Simulation summary

## clean RuAl(110), surface Ru atom (bonded to 6 Al and 4 Ru, and to Si and I of the adsorbate; 0.3 Å above the adsorbate-free surface's top heavy atom) beside reacted SiI4 (split into ISi (on Ru) and 3 × I (on Ru)), adsorbed at an areal density of 1.00/nm²
RPBE ΔSCF on r2SCAN+rVV10 geometries results
remark: its lab check passed, but had no case like this; other products may be lower
core-level Ru 3d5/2 binding-energy shift (relative to the substrate's own line): 0.40 eV